First-principles data

When Cs$_{4}$SnO$_{4}$ (space group C2/m) is calculated with r2SCAN meta-GGA, the average nearest-neighbor distance at the 4-coordinate Sn site is 2.018 Å. When a freestanding sheet of BiSb$_{3}$SeTe$_{5}$ is calculated with rSCAN (remark: doubtful), the reciprocal of the direction-averaged inverse hole effective mass is 0.270 m₀. When Nb3Co3Pt2 (space group Pmm2) is calculated with HSE06 hybrid DFT, the computed bandgap is 0.00 eV. When GeNbF$_{6}$ (space group Fm$\bar{3}$m) is calculated with PET-MAD-S 1.6 (machine-learned potential), the G$_{H}$ is 9.25 GPa, the Hill-averaged Young's modulus is 26.45 GPa, the C$_{11}$ is 121.7 GPa, the C$_{12}$ is 32.84 GPa, the C$_{44}$ is 0.32 GPa and the Hill-averaged Poisson ratio is 0.429. We ran optB88-vdW on Ti$_{2}$CoCu (space group P4/mmm) and found that its mean atomic volume is 13.7 A^3/atom. We ran HSE06 hybrid DFT on CdZrN$_{2}$ (space group I4$_{1}$/amd) (in the MgZrN$_{2}$ lattice) and found that its effective mass of electrons is 0.49 m₀. When Cu3AsTe4 (space group Pmn21) is calculated with vdW-DF3-opt2 (remark: doubtful: it includes the strain energy of another functional's geometry), the formation energy from the elements is 0.05 eV atom⁻¹. When Zr2TiNi2Si3 (space group Cmc21) is calculated with MACE-MPA-0 (machine-learned potential) (remark: without LO-TO splitting), the highest Γ-point phonon frequency is 384 1/cm.